Within a mean-field microkinetic model on r2SCAN+rVV10//rev-vdW-DF2 (worse than guessing on published processes), thermal ALD of Cu on Cu(111) from Cu(dmap)2, then AlH3(N(CH3)3) (doses: 10 Pa for 2 s then 100 Pa for 10 s, with 5 s purges, dmap: 1-dimethylamino-2-propoxide) (remark: this model missed its lab check; deposition by the precursor itself is probably false at low temperatures; the precursor already loosens a ligand as it lands; the model has no sink for the precursor's carbon, so any that stays limits growth; unlimited, CVD-like growth from an endless supply of gas, off the film's composition; the co-reactant alone keeps depositing its own metal) is found to have a net number of Cu atoms deposited per unit area per cycle at 200 °C of 5500 atoms/nm² and a net number of Cu atoms deposited per unit area per cycle at 300 °C of 82000 atoms/nm².